amorphous Co65Nb20Hf10Si5 / DFT (r2SCAN) (remark: a learned potential made the glass) / harmonic heat capacity (500 K) 0.318 J/(g K) / harmonic heat capacity (600 K) 0.321 J/(g K)
amorphous Ge50As17Se24Te9 / r2SCAN+rVV10 (remark: a learned potential made the glass) / harmonic heat capacity (100 K) 0.216 J/(g K) / harmonic heat capacity (150 K) 0.260 J/(g K) / harmonic heat capacity (200 K) 0.281 J/(g K) / harmonic heat capacity (250 K) 0.292 J/(g K) / harmonic heat capacity (300 K) 0.298 J/(g K) / harmonic heat capacity (400 K) 0.305 J/(g K)